Relaxed structures from a DFT study of the W vacancy on Si/W-terminated C11b WSi2(103)

They can include metastable forms and reference structures, such as a clean host or a free molecule. Learned potentials proposed many of the starting structures, and made any amorphous part.

A slab (Si120W59), relaxed in r2SCAN with the first 72 atoms held:
179
Lattice="9.6342 -12.3981 0 9.6342 12.3981 0 0 0 23" pbc="T T F"
Si 9.634 -10.674 6.518
W 8.028 -8.615 6.509
W 11.24 -8.615 6.509
Si 6.423 -6.556 6.5
Si 9.634 -6.556 6.5
Si 12.846 -6.556 6.5
Si 4.817 -4.475 6.518
Si 8.028 -4.475 6.518
Si 11.24 -4.475 6.518
Si 14.451 -4.475 6.518
W 3.211 -2.416 6.509
W 6.423 -2.416 6.509
W 9.634 -2.416 6.509
W 12.846 -2.416 6.509
W 16.057 -2.416 6.509
Si 1.606 -0.357 6.5
Si 4.817 -0.357 6.5
Si 8.028 -0.357 6.5
Si 11.24 -0.357 6.5
Si 14.451 -0.357 6.5
Si 17.663 -0.357 6.5
Si 3.211 1.724 6.518
Si 6.423 1.724 6.518
Si 9.634 1.724 6.518
Si 12.846 1.724 6.518
Si 16.057 1.724 6.518
W 4.817 3.783 6.509
W 8.028 3.783 6.509
W 11.24 3.783 6.509
W 14.451 3.783 6.509
Si 6.423 5.842 6.5
Si 9.634 5.842 6.5
Si 12.846 5.842 6.5
Si 8.028 7.923 6.518
Si 11.24 7.923 6.518
W 9.634 9.982 6.509
Si 9.634 -9.052 8.521
Si 8.028 -6.971 8.54
Si 11.24 -6.971 8.54
W 6.423 -4.912 8.53
W 9.634 -4.912 8.53
W 12.846 -4.912 8.53
Si 4.817 -2.853 8.521
Si 8.028 -2.853 8.521
Si 11.24 -2.853 8.521
Si 14.451 -2.853 8.521
Si 3.211 -0.772 8.54
Si 6.423 -0.772 8.54
Si 9.634 -0.772 8.54
Si 12.846 -0.772 8.54
Si 16.057 -0.772 8.54
W 1.606 1.287 8.53
W 4.817 1.287 8.53
W 8.028 1.287 8.53
W 11.24 1.287 8.53
W 14.451 1.287 8.53
W 17.663 1.287 8.53
Si 3.211 3.346 8.521
Si 6.423 3.346 8.521
Si 9.634 3.346 8.521
Si 12.846 3.346 8.521
Si 16.057 3.346 8.521
Si 4.817 5.427 8.54
Si 8.028 5.427 8.54
Si 11.24 5.427 8.54
Si 14.451 5.427 8.54
W 6.423 7.486 8.53
W 9.634 7.486 8.53
W 12.846 7.486 8.53
Si 8.028 9.545 8.521
Si 11.24 9.545 8.521
Si 9.634 11.627 8.54
W 6.415 -7.4 10.53
W 9.629 -7.409 10.538
W 12.843 -7.407 10.547
W 4.826 -1.18 10.533
W 8.027 -1.2 10.548
W 11.241 -1.204 10.541
W 14.45 -1.202 10.535
Si 6.463 0.888 10.546
W 6.421 4.998 10.547
W 9.638 5.006 10.546
W 12.841 5.014 10.543
Si 9.627 -11.521 10.562
Si 8.025 -9.471 10.574
Si 11.248 -9.481 10.583
Si 11.233 -5.35 10.56
Si 4.817 -5.327 10.574
Si 8.024 -5.342 10.557
Si 14.445 -5.347 10.564
Si 3.225 -3.275 10.574
Si 6.425 -3.27 10.576
Si 9.628 -3.267 10.57
Si 12.836 -3.271 10.575
Si 16.047 -3.27 10.58
W 1.587 -1.177 10.573
W 17.678 -1.196 10.572
Si 3.193 0.877 10.571
Si 9.637 0.864 10.572
Si 12.84 0.864 10.556
Si 16.065 0.861 10.569
Si 4.823 2.928 10.595
Si 8.034 2.941 10.6
Si 11.24 2.94 10.575
Si 14.441 2.941 10.561
Si 8.022 7.06 10.565
Si 11.238 7.072 10.57
Si 9.628 9.134 10.59
Si 3.239 -1.595 12.391
Si 4.929 0.525 12.497
W 9.576 -9.875 12.557
Si 11.22 -7.878 12.608
Si 7.999 -7.822 12.564
Si 6.399 -5.765 12.57
Si 9.629 -5.775 12.575
Si 12.814 -5.78 12.589
W 4.825 -3.673 12.607
W 8.031 -3.682 12.601
W 11.221 -3.686 12.597
W 14.43 -3.677 12.603
Si 6.413 -1.645 12.572
Si 9.65 -1.624 12.573
Si 12.843 -1.632 12.584
Si 16.043 -1.611 12.57
Si 8.037 0.426 12.637
Si 11.251 0.429 12.594
Si 14.447 0.439 12.57
Si 1.565 0.55 12.647
W 3.23 2.516 12.569
W 6.469 2.536 12.605
W 9.653 2.526 12.629
W 12.835 2.517 12.578
W 16.022 2.527 12.582
Si 4.837 4.553 12.627
Si 8.031 4.589 12.61
Si 11.236 4.581 12.595
Si 14.438 4.566 12.59
Si 6.413 6.648 12.595
Si 12.851 6.65 12.611
Si 9.645 6.65 12.586
W 8.009 8.738 12.6
W 11.248 8.769 12.632
Si 9.661 10.772 12.589
Si 17.689 0.455 12.65
Si 9.599 -8.196 14.524
Si 12.822 -8.113 14.526
W 8.024 -6.232 14.473
W 11.191 -6.244 14.499
W 14.398 -6.138 14.48
Si 8.079 -1.92 14.539
Si 17.697 -1.842 14.52
W 6.257 -0.053 14.498
W 9.694 -0.024 14.498
W 12.883 -0.018 14.486
W 16.047 0.033 14.484
Si 3.649 0.808 14.483
W 8.042 6.236 14.49
W 11.257 6.207 14.498
W 14.424 6.155 14.498
Si 6.429 -8.2 14.571
Si 16.049 -4.13 14.644
Si 11.333 -2.024 14.614
Si 14.501 -1.97 14.565
Si 14.437 2.044 14.633
Si 17.602 2.032 14.605
Si 12.8 4.194 14.586
Si 9.625 4.277 14.595
Si 6.377 4.36 14.629
Si 6.426 -4.345 14.673
Si 9.59 -4.193 14.657
Si 12.744 -4.183 14.661
W 3.373 -1.66 14.705
Si 8.233 1.943 14.741
Si 11.301 2.022 14.674
Si 9.66 8.147 14.672
Si 12.873 8.212 14.798
Si 10.623 10.3 14.839
Si 5.596 -2.321 15.286
Si 6.031 2.243 15.41

A slab (Si120W59), relaxed in r2SCAN with the first 72 atoms held:
179
Lattice="9.6342 -12.3981 0 9.6342 12.3981 0 0 0 23" pbc="T T F"
Si 9.634 -10.674 6.518
W 8.028 -8.615 6.509
W 11.24 -8.615 6.509
Si 6.423 -6.556 6.5
Si 9.634 -6.556 6.5
Si 12.846 -6.556 6.5
Si 4.817 -4.475 6.518
Si 8.028 -4.475 6.518
Si 11.24 -4.475 6.518
Si 14.451 -4.475 6.518
W 3.211 -2.416 6.509
W 6.423 -2.416 6.509
W 9.634 -2.416 6.509
W 12.846 -2.416 6.509
W 16.057 -2.416 6.509
Si 1.606 -0.357 6.5
Si 4.817 -0.357 6.5
Si 8.028 -0.357 6.5
Si 11.24 -0.357 6.5
Si 14.451 -0.357 6.5
Si 17.663 -0.357 6.5
Si 3.211 1.724 6.518
Si 6.423 1.724 6.518
Si 9.634 1.724 6.518
Si 12.846 1.724 6.518
Si 16.057 1.724 6.518
W 4.817 3.783 6.509
W 8.028 3.783 6.509
W 11.24 3.783 6.509
W 14.451 3.783 6.509
Si 6.423 5.842 6.5
Si 9.634 5.842 6.5
Si 12.846 5.842 6.5
Si 8.028 7.923 6.518
Si 11.24 7.923 6.518
W 9.634 9.982 6.509
Si 9.634 -9.052 8.521
Si 8.028 -6.971 8.54
Si 11.24 -6.971 8.54
W 6.423 -4.912 8.53
W 9.634 -4.912 8.53
W 12.846 -4.912 8.53
Si 4.817 -2.853 8.521
Si 8.028 -2.853 8.521
Si 11.24 -2.853 8.521
Si 14.451 -2.853 8.521
Si 3.211 -0.772 8.54
Si 6.423 -0.772 8.54
Si 9.634 -0.772 8.54
Si 12.846 -0.772 8.54
Si 16.057 -0.772 8.54
W 1.606 1.287 8.53
W 4.817 1.287 8.53
W 8.028 1.287 8.53
W 11.24 1.287 8.53
W 14.451 1.287 8.53
W 17.663 1.287 8.53
Si 3.211 3.346 8.521
Si 6.423 3.346 8.521
Si 9.634 3.346 8.521
Si 12.846 3.346 8.521
Si 16.057 3.346 8.521
Si 4.817 5.427 8.54
Si 8.028 5.427 8.54
Si 11.24 5.427 8.54
Si 14.451 5.427 8.54
W 6.423 7.486 8.53
W 9.634 7.486 8.53
W 12.846 7.486 8.53
Si 8.028 9.545 8.521
Si 11.24 9.545 8.521
Si 9.634 11.627 8.54
W 6.423 -7.392 10.534
W 12.846 -7.392 10.534
W 4.82 -1.197 10.537
W 8.03 -1.197 10.54
W 11.239 -1.197 10.54
W 14.448 -1.197 10.537
W 6.425 5.003 10.539
W 9.634 5.006 10.538
W 12.844 5.003 10.539
Si 9.634 -11.535 10.584
Si 8.03 -9.469 10.582
Si 11.239 -9.469 10.582
W 9.634 -7.407 10.553
Si 4.817 -5.334 10.558
Si 8.03 -5.336 10.562
Si 11.238 -5.336 10.562
Si 14.451 -5.334 10.558
Si 3.22 -3.256 10.568
Si 6.428 -3.262 10.573
Si 9.634 -3.26 10.576
Si 12.841 -3.262 10.573
Si 16.048 -3.256 10.568
W 1.597 -1.194 10.567
W 17.672 -1.193 10.567
Si 3.188 0.858 10.581
Si 6.424 0.872 10.556
Si 9.634 0.868 10.558
Si 12.844 0.872 10.556
Si 16.081 0.858 10.581
Si 4.821 2.943 10.566
Si 8.03 2.942 10.573
Si 11.239 2.942 10.573
Si 14.448 2.943 10.566
Si 8.026 7.069 10.554
Si 11.242 7.069 10.554
Si 9.634 9.151 10.579
W 9.634 -9.885 12.643
Si 8.008 -7.814 12.587
Si 11.26 -7.814 12.587
Si 6.422 -5.758 12.587
Si 9.634 -5.766 12.6
Si 12.847 -5.758 12.587
W 4.825 -3.675 12.595
W 8.027 -3.67 12.611
W 11.241 -3.669 12.611
W 14.443 -3.675 12.595
Si 3.212 -1.609 12.579
Si 6.424 -1.608 12.572
Si 9.634 -1.612 12.585
Si 12.844 -1.608 12.572
Si 16.056 -1.609 12.579
Si 4.813 0.447 12.571
Si 8.031 0.446 12.587
Si 11.238 0.446 12.587
Si 14.455 0.447 12.571
W 3.232 2.534 12.578
W 6.436 2.535 12.602
W 9.634 2.536 12.6
W 12.832 2.535 12.602
W 16.036 2.534 12.578
Si 4.813 4.582 12.586
Si 8.035 4.599 12.579
Si 11.233 4.599 12.58
Si 14.455 4.583 12.586
Si 6.426 6.645 12.589
Si 12.842 6.645 12.589
Si 9.634 6.66 12.579
W 8.028 8.738 12.585
W 11.24 8.738 12.585
Si 9.634 10.765 12.646
Si 1.532 0.417 12.714
Si 17.737 0.417 12.714
Si 9.634 -8.13 14.526
W 4.82 -6.188 14.481
W 8.014 -6.196 14.489
W 11.254 -6.196 14.49
W 14.448 -6.188 14.481
W 3.256 0.014 14.499
W 6.408 0.017 14.473
W 9.634 0.013 14.483
W 12.861 0.016 14.473
W 16.012 0.014 14.499
W 8.057 6.233 14.481
W 11.211 6.233 14.481
Si 6.429 -8.178 14.584
Si 12.839 -8.177 14.584
Si 4.872 -1.967 14.557
Si 14.397 -1.968 14.557
Si 8.024 -1.941 14.555
Si 11.245 -1.941 14.555
Si 1.726 2.029 14.632
Si 8.03 2.04 14.646
Si 11.238 2.039 14.646
Si 17.543 2.029 14.632
Si 4.816 2.054 14.648
Si 14.452 2.054 14.648
Si 9.633 4.241 14.572
Si 6.445 4.269 14.552
Si 12.823 4.269 14.552
Si 6.413 -4.16 14.662
Si 9.634 -4.182 14.657
Si 12.855 -4.16 14.661
Si 1.818 -2.073 14.657
Si 17.452 -2.072 14.656
Si 6.43 8.219 14.655
Si 12.838 8.218 14.655
Si 9.635 8.366 14.661

A slab (Si120W59), relaxed in r2SCAN with the first 72 atoms held:
179
Lattice="9.6342 -12.3981 0 9.6342 12.3981 0 0 0 23" pbc="T T F"
Si 9.634 -10.674 6.518
W 8.028 -8.615 6.509
W 11.24 -8.615 6.509
Si 6.423 -6.556 6.5
Si 9.634 -6.556 6.5
Si 12.846 -6.556 6.5
Si 4.817 -4.475 6.518
Si 8.028 -4.475 6.518
Si 11.24 -4.475 6.518
Si 14.451 -4.475 6.518
W 3.211 -2.416 6.509
W 6.423 -2.416 6.509
W 9.634 -2.416 6.509
W 12.846 -2.416 6.509
W 16.057 -2.416 6.509
Si 1.606 -0.357 6.5
Si 4.817 -0.357 6.5
Si 8.028 -0.357 6.5
Si 11.24 -0.357 6.5
Si 14.451 -0.357 6.5
Si 17.663 -0.357 6.5
Si 3.211 1.724 6.518
Si 6.423 1.724 6.518
Si 9.634 1.724 6.518
Si 12.846 1.724 6.518
Si 16.057 1.724 6.518
W 4.817 3.783 6.509
W 8.028 3.783 6.509
W 11.24 3.783 6.509
W 14.451 3.783 6.509
Si 6.423 5.842 6.5
Si 9.634 5.842 6.5
Si 12.846 5.842 6.5
Si 8.028 7.923 6.518
Si 11.24 7.923 6.518
W 9.634 9.982 6.509
Si 9.634 -9.052 8.521
Si 8.028 -6.971 8.54
Si 11.24 -6.971 8.54
W 6.423 -4.912 8.53
W 9.634 -4.912 8.53
W 12.846 -4.912 8.53
Si 4.817 -2.853 8.521
Si 8.028 -2.853 8.521
Si 11.24 -2.853 8.521
Si 14.451 -2.853 8.521
Si 3.211 -0.772 8.54
Si 6.423 -0.772 8.54
Si 9.634 -0.772 8.54
Si 12.846 -0.772 8.54
Si 16.057 -0.772 8.54
W 1.606 1.287 8.53
W 4.817 1.287 8.53
W 8.028 1.287 8.53
W 11.24 1.287 8.53
W 14.451 1.287 8.53
W 17.663 1.287 8.53
Si 3.211 3.346 8.521
Si 6.423 3.346 8.521
Si 9.634 3.346 8.521
Si 12.846 3.346 8.521
Si 16.057 3.346 8.521
Si 4.817 5.427 8.54
Si 8.028 5.427 8.54
Si 11.24 5.427 8.54
Si 14.451 5.427 8.54
W 6.423 7.486 8.53
W 9.634 7.486 8.53
W 12.846 7.486 8.53
Si 8.028 9.545 8.521
Si 11.24 9.545 8.521
Si 9.634 11.627 8.54
W 6.422 -7.395 10.529
W 9.637 -7.409 10.548
W 8.023 -1.194 10.542
W 11.235 -1.197 10.542
W 14.449 -1.199 10.536
W 6.428 5.01 10.539
W 9.634 5.001 10.548
W 12.852 5.007 10.543
Si 11.251 7.045 10.541
Si 9.587 9.143 10.53
Si 9.631 -11.535 10.58
Si 8.021 -9.467 10.563
Si 11.238 -9.471 10.583
W 12.846 -7.413 10.555
Si 4.822 -5.334 10.564
Si 8.032 -5.336 10.56
Si 11.239 -5.342 10.568
Si 14.446 -5.335 10.561
Si 3.233 -3.266 10.563
Si 6.415 -3.262 10.596
Si 9.632 -3.262 10.584
Si 12.835 -3.26 10.569
Si 16.044 -3.254 10.575
W 1.609 -1.184 10.579
W 4.804 -1.187 10.584
W 17.671 -1.193 10.56
Si 3.222 0.869 10.579
Si 6.407 0.862 10.581
Si 9.635 0.874 10.561
Si 12.839 0.864 10.553
Si 16.06 0.859 10.563
Si 4.818 2.934 10.584
Si 8.036 2.948 10.578
Si 11.238 2.947 10.573
Si 14.447 2.94 10.557
Si 8.023 7.069 10.565
W 11.23 8.706 12.446
W 9.589 -9.874 12.602
Si 8.005 -7.804 12.573
Si 11.237 -7.838 12.613
Si 6.415 -5.751 12.579
Si 9.645 -5.761 12.599
Si 12.848 -5.775 12.602
W 4.834 -3.695 12.596
W 8.038 -3.679 12.611
W 11.243 -3.675 12.615
W 14.441 -3.676 12.574
Si 3.185 -1.629 12.623
Si 6.398 -1.628 12.63
Si 9.631 -1.602 12.575
Si 12.862 -1.629 12.598
Si 16.052 -1.624 12.62
Si 11.247 0.449 12.597
Si 14.44 0.436 12.565
Si 1.613 0.481 12.588
Si 8.025 0.458 12.578
Si 17.647 0.47 12.623
W 3.221 2.507 12.638
W 12.834 2.524 12.569
W 16.038 2.526 12.558
W 6.451 2.551 12.588
W 9.652 2.565 12.633
Si 4.853 4.582 12.592
Si 8.04 4.623 12.597
Si 11.277 4.625 12.584
Si 14.451 4.551 12.576
Si 6.432 6.672 12.579
Si 9.663 6.678 12.583
Si 12.901 6.666 12.622
W 8.046 8.77 12.62
Si 9.708 10.73 12.561
Si 4.794 0.437 12.684
Si 9.611 -8.134 14.544
W 8.006 -6.165 14.476
W 11.245 -6.224 14.505
Si 11.207 -1.929 14.547
W 6.481 0.026 14.499
W 9.613 0.039 14.472
W 12.865 -0.005 14.485
W 16.001 0.045 14.489
W 14.514 6.095 14.545
W 4.847 6.192 14.489
W 8.051 6.321 14.465
W 11.348 6.367 14.519
Si 6.507 -8.225 14.6
Si 12.877 -8.144 14.551
Si 8.075 -1.956 14.561
Si 18.017 -1.454 14.578
Si 1.473 1.738 14.612
Si 4.904 1.997 14.617
Si 14.425 2.052 14.631
Si 17.544 2.059 14.62
Si 12.796 4.194 14.555
Si 6.492 4.258 14.605
Si 9.666 4.375 14.552
Si 9.75 8.395 14.588
Si 6.325 -4.171 14.67
Si 9.64 -4.171 14.656
Si 12.888 -4.2 14.654
Si 15.954 -4.118 14.656
W 2.466 -2.852 14.716
Si 14.481 -2.022 14.65
Si 8.008 2.109 14.669
Si 11.301 2.051 14.661
Si 4.899 -2.046 14.752
Si 1.135 -0.738 14.793
Si 13.255 7.718 15.761

A slab (Si120W59), relaxed in r2SCAN with the first 72 atoms held:
179
Lattice="9.6342 -12.3981 0 9.6342 12.3981 0 0 0 23" pbc="T T F"
Si 9.634 -10.674 6.518
W 8.028 -8.615 6.509
W 11.24 -8.615 6.509
Si 6.423 -6.556 6.5
Si 9.634 -6.556 6.5
Si 12.846 -6.556 6.5
Si 4.817 -4.475 6.518
Si 8.028 -4.475 6.518
Si 11.24 -4.475 6.518
Si 14.451 -4.475 6.518
W 3.211 -2.416 6.509
W 6.423 -2.416 6.509
W 9.634 -2.416 6.509
W 12.846 -2.416 6.509
W 16.057 -2.416 6.509
Si 1.606 -0.357 6.5
Si 4.817 -0.357 6.5
Si 8.028 -0.357 6.5
Si 11.24 -0.357 6.5
Si 14.451 -0.357 6.5
Si 17.663 -0.357 6.5
Si 3.211 1.724 6.518
Si 6.423 1.724 6.518
Si 9.634 1.724 6.518
Si 12.846 1.724 6.518
Si 16.057 1.724 6.518
W 4.817 3.783 6.509
W 8.028 3.783 6.509
W 11.24 3.783 6.509
W 14.451 3.783 6.509
Si 6.423 5.842 6.5
Si 9.634 5.842 6.5
Si 12.846 5.842 6.5
Si 8.028 7.923 6.518
Si 11.24 7.923 6.518
W 9.634 9.982 6.509
Si 9.634 -9.052 8.521
Si 8.028 -6.971 8.54
Si 11.24 -6.971 8.54
W 6.423 -4.912 8.53
W 9.634 -4.912 8.53
W 12.846 -4.912 8.53
Si 4.817 -2.853 8.521
Si 8.028 -2.853 8.521
Si 11.24 -2.853 8.521
Si 14.451 -2.853 8.521
Si 3.211 -0.772 8.54
Si 6.423 -0.772 8.54
Si 9.634 -0.772 8.54
Si 12.846 -0.772 8.54
Si 16.057 -0.772 8.54
W 1.606 1.287 8.53
W 4.817 1.287 8.53
W 8.028 1.287 8.53
W 11.24 1.287 8.53
W 14.451 1.287 8.53
W 17.663 1.287 8.53
Si 3.211 3.346 8.521
Si 6.423 3.346 8.521
Si 9.634 3.346 8.521
Si 12.846 3.346 8.521
Si 16.057 3.346 8.521
Si 4.817 5.427 8.54
Si 8.028 5.427 8.54
Si 11.24 5.427 8.54
Si 14.451 5.427 8.54
W 6.423 7.486 8.53
W 9.634 7.486 8.53
W 12.846 7.486 8.53
Si 8.028 9.545 8.521
Si 11.24 9.545 8.521
Si 9.634 11.627 8.54
W 6.421 -7.394 10.529
Si 4.82 -5.334 10.546
W 4.828 -1.196 10.533
W 8.028 -1.2 10.54
W 11.238 -1.197 10.542
W 14.446 -1.2 10.54
W 6.427 5.005 10.535
W 9.638 5.01 10.543
W 12.844 5.009 10.538
Si 9.6 -11.534 10.568
Si 8.022 -9.471 10.577
Si 11.24 -9.47 10.586
W 9.631 -7.408 10.556
W 12.842 -7.413 10.556
Si 8.036 -5.335 10.557
Si 11.24 -5.343 10.572
Si 14.446 -5.341 10.564
Si 3.214 -3.273 10.552
Si 6.441 -3.252 10.566
Si 9.639 -3.261 10.581
Si 12.838 -3.266 10.582
Si 16.043 -3.257 10.568
W 1.59 -1.174 10.563
W 17.668 -1.194 10.555
Si 3.233 0.875 10.576
Si 6.412 0.855 10.588
Si 9.633 0.87 10.559
Si 12.845 0.87 10.558
Si 16.075 0.854 10.579
Si 4.824 2.924 10.585
Si 8.036 2.945 10.567
Si 11.238 2.943 10.578
Si 14.446 2.941 10.565
Si 8.026 7.073 10.554
Si 11.237 7.082 10.571
Si 9.639 9.153 10.596
Si 3.191 -1.602 12.419
Si 1.567 0.52 12.507
W 9.604 -9.885 12.628
Si 7.991 -7.81 12.582
Si 11.23 -7.837 12.618
Si 9.631 -5.763 12.611
Si 12.835 -5.769 12.61
Si 6.415 -5.745 12.55
W 4.817 -3.663 12.556
W 8.018 -3.672 12.613
W 11.233 -3.673 12.624
W 14.438 -3.678 12.605
Si 6.386 -1.644 12.647
Si 9.62 -1.608 12.578
Si 12.846 -1.606 12.573
Si 16.072 -1.621 12.595
Si 8.019 0.437 12.581
Si 14.463 0.441 12.578
Si 11.24 0.453 12.59
W 3.241 2.517 12.622
W 6.451 2.536 12.577
W 9.643 2.539 12.606
W 12.836 2.539 12.608
W 16.037 2.528 12.567
Si 4.848 4.585 12.59
Si 8.03 4.581 12.593
Si 11.242 4.623 12.576
Si 14.462 4.569 12.579
Si 6.436 6.645 12.584
Si 9.635 6.678 12.581
Si 12.867 6.656 12.598
W 8.025 8.744 12.564
W 11.269 8.733 12.594
Si 4.769 0.393 12.747
Si 17.722 0.397 12.698
Si 9.665 10.746 12.736
Si 12.87 -8.128 14.539
W 4.868 -6.219 14.478
W 7.945 -6.171 14.476
W 11.222 -6.224 14.515
Si 11.248 -1.924 14.544
Si 1.865 -0.924 14.522
W 6.457 -0.036 14.532
W 9.639 0.032 14.469
W 12.858 0.026 14.478
W 16.026 0.009 14.499
Si 12.809 4.289 14.539
W 4.841 6.213 14.483
W 8.051 6.208 14.487
W 11.236 6.303 14.474
Si 6.437 -8.23 14.612
Si 9.57 -8.121 14.552
Si 14.394 -1.953 14.552
W 4.211 -1.911 14.576
Si 1.615 1.66 14.562
Si 7.999 2.029 14.629
Si 17.554 2.031 14.627
Si 6.427 4.213 14.615
Si 9.691 4.273 14.565
Si 6.466 8.221 14.643
Si 9.588 -4.189 14.663
Si 12.85 -4.186 14.671
Si 6.288 -4.05 14.67
Si 17.49 -2.142 14.737
Si 8.161 -1.998 14.675
Si 4.975 2.04 14.663
Si 14.473 2.041 14.652
Si 11.241 2.076 14.662
Si 9.547 8.325 14.678
Si 3.333 -4.231 14.803
Si 6.177 -2.106 16.102

A slab (Si120W59), relaxed in r2SCAN with the first 72 atoms held:
179
Lattice="9.6342 -12.3981 0 9.6342 12.3981 0 0 0 23" pbc="T T F"
Si 9.634 -10.674 6.518
W 8.028 -8.615 6.509
W 11.24 -8.615 6.509
Si 6.423 -6.556 6.5
Si 9.634 -6.556 6.5
Si 12.846 -6.556 6.5
Si 4.817 -4.475 6.518
Si 8.028 -4.475 6.518
Si 11.24 -4.475 6.518
Si 14.451 -4.475 6.518
W 3.211 -2.416 6.509
W 6.423 -2.416 6.509
W 9.634 -2.416 6.509
W 12.846 -2.416 6.509
W 16.057 -2.416 6.509
Si 1.606 -0.357 6.5
Si 4.817 -0.357 6.5
Si 8.028 -0.357 6.5
Si 11.24 -0.357 6.5
Si 14.451 -0.357 6.5
Si 17.663 -0.357 6.5
Si 3.211 1.724 6.518
Si 6.423 1.724 6.518
Si 9.634 1.724 6.518
Si 12.846 1.724 6.518
Si 16.057 1.724 6.518
W 4.817 3.783 6.509
W 8.028 3.783 6.509
W 11.24 3.783 6.509
W 14.451 3.783 6.509
Si 6.423 5.842 6.5
Si 9.634 5.842 6.5
Si 12.846 5.842 6.5
Si 8.028 7.923 6.518
Si 11.24 7.923 6.518
W 9.634 9.982 6.509
Si 9.634 -9.052 8.521
Si 8.028 -6.971 8.54
Si 11.24 -6.971 8.54
W 6.423 -4.912 8.53
W 9.634 -4.912 8.53
W 12.846 -4.912 8.53
Si 4.817 -2.853 8.521
Si 8.028 -2.853 8.521
Si 11.24 -2.853 8.521
Si 14.451 -2.853 8.521
Si 3.211 -0.772 8.54
Si 6.423 -0.772 8.54
Si 9.634 -0.772 8.54
Si 12.846 -0.772 8.54
Si 16.057 -0.772 8.54
W 1.606 1.287 8.53
W 4.817 1.287 8.53
W 8.028 1.287 8.53
W 11.24 1.287 8.53
W 14.451 1.287 8.53
W 17.663 1.287 8.53
Si 3.211 3.346 8.521
Si 6.423 3.346 8.521
Si 9.634 3.346 8.521
Si 12.846 3.346 8.521
Si 16.057 3.346 8.521
Si 4.817 5.427 8.54
Si 8.028 5.427 8.54
Si 11.24 5.427 8.54
Si 14.451 5.427 8.54
W 6.423 7.486 8.53
W 9.634 7.486 8.53
W 12.846 7.486 8.53
Si 8.028 9.545 8.521
Si 11.24 9.545 8.521
Si 9.634 11.627 8.54
W 9.639 -7.399 10.547
W 12.848 -7.397 10.53
Si 14.451 -5.346 10.533
Si 12.819 -3.243 10.547
W 4.818 -1.198 10.538
W 8.03 -1.201 10.539
W 11.245 -1.201 10.538
W 14.455 -1.197 10.548
W 6.431 5.004 10.535
W 9.635 5.006 10.538
W 12.841 5.006 10.536
Si 9.637 -11.532 10.589
Si 8.031 -9.467 10.576
Si 11.249 -9.464 10.576
W 6.423 -7.405 10.55
Si 4.816 -5.338 10.567
Si 8.027 -5.341 10.568
Si 11.235 -5.335 10.552
Si 3.212 -3.26 10.583
Si 6.425 -3.267 10.582
Si 9.625 -3.261 10.571
Si 16.045 -3.269 10.561
W 1.584 -1.19 10.581
W 17.662 -1.182 10.613
Si 3.19 0.863 10.58
Si 6.427 0.869 10.552
Si 9.64 0.865 10.554
Si 12.865 0.853 10.584
Si 16.056 0.869 10.588
Si 4.825 2.942 10.561
Si 8.036 2.934 10.57
Si 11.239 2.938 10.562
Si 14.448 2.93 10.579
Si 8.031 7.067 10.554
Si 11.244 7.07 10.562
Si 9.633 9.151 10.602
W 14.414 -3.675 12.522
Si 16.062 -1.582 12.521
W 9.67 -9.858 12.603
Si 8.038 -7.813 12.592
Si 11.275 -7.805 12.588
Si 6.422 -5.768 12.609
Si 9.648 -5.758 12.597
Si 12.847 -5.747 12.558
W 4.822 -3.679 12.607
W 8.032 -3.674 12.623
W 11.245 -3.676 12.587
Si 3.223 -1.591 12.567
Si 6.423 -1.608 12.573
Si 9.652 -1.611 12.569
Si 12.882 -1.648 12.643
Si 8.039 0.439 12.583
Si 11.256 0.428 12.581
Si 4.824 0.459 12.566
W 6.434 2.529 12.588
W 9.644 2.516 12.589
W 12.819 2.535 12.574
W 16.035 2.526 12.607
W 3.252 2.551 12.581
Si 4.83 4.608 12.57
Si 8.032 4.563 12.566
Si 11.24 4.583 12.585
Si 14.422 4.579 12.592
Si 12.833 6.649 12.597
Si 6.437 6.658 12.581
Si 9.621 6.65 12.578
W 8.004 8.71 12.585
W 11.23 8.749 12.614
Si 1.558 0.434 12.702
Si 14.48 0.42 12.714
Si 17.706 0.54 12.651
Si 9.591 10.771 12.715
Si 6.434 -8.15 14.527
Si 9.655 -8.154 14.545
W 8.051 -6.207 14.498
W 11.292 -6.173 14.483
W 14.505 -6.096 14.455
Si 8.026 -1.919 14.537
W 3.275 0.044 14.493
W 6.411 0.026 14.476
W 9.649 0.016 14.466
W 12.811 -0.043 14.517
Si 6.384 4.237 14.537
W 8.059 6.131 14.51
W 11.182 6.23 14.484
W 14.43 6.187 14.494
Si 12.912 -8.116 14.576
W 15.123 -2.385 14.62
Si 4.88 -1.959 14.566
Si 8.045 2.031 14.63
Si 14.322 2.007 14.632
Si 1.73 2.054 14.621
Si 9.664 4.186 14.573
Si 12.804 4.215 14.601
Si 6.407 -4.195 14.671
Si 9.687 -4.173 14.659
Si 12.831 -4.073 14.662
Si 1.961 -2.066 14.665
Si 11.128 -2.02 14.659
Si 11.289 2.031 14.652
Si 17.677 1.985 14.679
Si 4.843 2.087 14.672
Si 12.819 8.198 14.68
Si 9.534 8.257 14.702
Si 8.07 10.266 14.746
Si 6.781 8.038 15.139
Si 13.096 -2.101 16.074
